First-principles data

## GB self-diffusion in fcc-Rh along the Σ9(114)[1-10] STGB
r2SCAN results
remark: this method missed its lab check
energy required to form a Rh vacancy: 1.32 eV
Rh self-interstitial atom formation energy: 2.98 eV